Calculated properties

According to rVV10, trigonal FeGa2S4 has a formation energy from the elements of -0.68 eV/atom.